| Formula | Space group | System | Functional | Result |
|---|---|---|---|---|
| SrAu2GeSe4 | I222 | - | r²SCAN+rVV10 and r²SCAN | elastic stiffness constant C11 80.6 GPa; elastic stiffness constant C12 18.2 GPa; elastic stiffness constant C13 33.0 GPa; elastic stiffness constant C22 48.2 GPa; elastic stiffness constant C23 24.2 GPa; elastic stiffness constant C33 34.0 GPa |
| Ba3Cu2O4F2 | I4/mmm | at 300 K | r2SCAN | third-order force as a percentage of the second-order force for classical thermal displacements 19; four-phonon scattering as a percentage of all scattering of heat-carrying phonons 10; tunnelling contribution as a percentage of thermal conductivity 7 |